Simulation summary

Formula	Space group	System	Theory	Remark	Result
Al3As2Sb	No. 156	+3% [11-20]/[1-100] shear strain	PBE	-	hole mass (harmonic mean over directions) 0.219 m_e; energy relative to the unstrained cell 2.820 meV/atom; shear stress 1.167 GPa
InGaO3	Cm	+0.8% uniaxial strain along [001]	r2SCAN	-	hole mass (harmonic mean over directions) 1.897 m_e; energy relative to the unstrained cell 0.363 meV/atom; uniaxial stress, positive in tension 1.236 GPa
B3N2As	P63/mmc	on the lattice of B3N2P	rVV10	doubtful: the gap is so narrow that the bands may be inverted	hole mass (harmonic mean over directions) 0.042 m_e
Cd6TeS3Se2	Cm	+1% biaxial strain in the (001) plane	r2SCAN+D4	doubtful	hole mass (harmonic mean over directions) 0.369 m_e
Sc2Ge2Te5	No. 164	-	LDA	doubtful	hole mass (harmonic mean over directions) 0.632 m_e
AgZn2GaO4	No. 10	P = 4 GPa	PBEsol	-	hole mass (harmonic mean over directions) 0.578 m_e
BaAg2ZrTe4	No. 35	+1% [010] uniaxial strain	PBE	-	hole mass (harmonic mean over directions) 0.581 m_e; energy relative to the unstrained cell 0.537 meV/atom; uniaxial stress, positive in tension 0.535 GPa
Ge5SiN8	F-43m	+3% biaxial strain in the (111) plane, other dimensions held	PBE	doubtful	hole mass (harmonic mean over directions) 0.747 m_e
layered lithium niobite	-	-3.6% strain along [0001], no Poisson relaxation	PBEsol	-	hole mass (harmonic mean over directions) 0.567 m_e; energy relative to the unstrained cell 10.68 meV/atom; uniaxial stress, positive in tension -10.10 GPa
SrPbF4	No. 129	-	PBE+D3(BJ)	doubtful	hole mass (harmonic mean over directions) 3.972 m_e
WMoO6	Amm2	-1.5% uniaxial strain along [010]	r2SCAN	doubtful	hole mass (harmonic mean over directions) 1.558 m_e
scandium orthoaluminate	No. 161	+2% [1-100] uniaxial strain	PBEsol	-	hole mass (harmonic mean over directions) 1.040 m_e; energy relative to the unstrained cell 3.326 meV/atom; uniaxial stress, positive in tension 5.473 GPa
ordered MoS1.5Se0.5	No. 25	+3.6% biaxial strain in (010), no Poisson relaxation	PBE+D3(BJ)	doubtful: the gap is so narrow that the bands may be inverted	hole mass (harmonic mean over directions) 0.661 m_e
Ba3ZrHf2O9	P4/mmm	+1% biaxial strain in the (001) plane	PBEsol	doubtful	hole mass (harmonic mean over directions) 1.234 m_e
lithium bismuthate	No. 167	-	PBE	doubtful	hole mass (harmonic mean over directions) 0.716 m_e
Sn2HfTiO6	Amm2	-1.2% uniaxial strain along [001]	revPBE	-	hole mass (harmonic mean over directions) 0.490 m_e
MgPbO2	No. 129	-	PBEsol	-	hole mass (harmonic mean over directions) 1.026 m_e
tetragonal barium titanium oxide	-	+0.5% [100] uniaxial strain	PBE	doubtful	hole mass (harmonic mean over directions) 1.271 m_e
LaLuAl2O6	No. 164	-	r2SCAN	-	hole mass (harmonic mean over directions) 2.058 m_e
AsPN2Cl4	No. 8	+1.5% [010] uniaxial strain	PBE+D3(BJ)	doubtful	hole mass (harmonic mean over directions) 3.310 m_e
ordered TiNCl0.5Br0.5	No. 25	-	LDA	-	hole mass (harmonic mean over directions) 0.253 m_e
ordered W0.5Mo0.5Te2	-	sheet, both in-plane lattice constants changed by -0.8%	PW91	-	hole mass (harmonic mean over directions) 0.556 m_e; energy relative to the unstrained cell 1.738 meV/atom; mean in-plane stress, positive in tension -0.855 N/m
ordered W0.75Mo0.25S1.5Te0.5	No. 6	+0.75% isotropic strain within the (001) plane	PBE+D3(BJ)	-	hole mass (harmonic mean over directions) 0.788 m_e; energy relative to the unstrained cell 1.502 meV/atom; mean in-plane stress, positive in tension 1.762 GPa
ordered Sn0.25Si0.75O2	No. 143	-	PBEsol	doubtful	hole mass (harmonic mean over directions) 2.371 m_e